First-principles data

According to LAK on r2SCAN geometries, 3C-SiC:Ti (F-43m, [Ti] = 3.0×10²¹ cm⁻³, 6.25% of C sites) (periodic array of neutral dopants, at the undoped r2SCAN lattice, site symmetry 3m, no spin-orbit coupling) (remark: not checked against measurements; the valence band edge is ill-defined) has a calculated mean energy of the second-lowest impurity band in the gap (above the valence band edge) of 1.83 eV, a calculated bottom of the second-lowest impurity band in the gap (above the valence band edge) of 1.22 eV, a calculated top of the second-lowest impurity band in the gap (above the valence band edge) of 2.11 eV, a filling of the second-lowest impurity band in the gap of 100 %, a share on Ti of the second-lowest impurity band in the gap of 46 % and a share on Ti's neighbors of the second-lowest impurity band in the gap of 24 %.
At the TASK on r2SCAN geometries level, Zn₂SnO₄ (P₄₁₂₂) doped with 3.1×10^21 cm^-3 Ce on Sn sites (25% substitution) (periodic array of neutral dopants, at the undoped r2SCAN lattice, no spin-orbit coupling) (remark: not checked against measurements) shows a calculated mean energy of the second-lowest impurity band in the gap (above the valence band edge) of 2.80 eV, a calculated bottom of the second-lowest impurity band in the gap (above the valence band edge) of 2.76 eV, a calculated top of the second-lowest impurity band in the gap (above the valence band edge) of 2.82 eV, a filling of the second-lowest impurity band in the gap of 0.0 %, a share on Ce of the second-lowest impurity band in the gap of 97 % and a share on Ce's neighbors of the second-lowest impurity band in the gap of 2 %.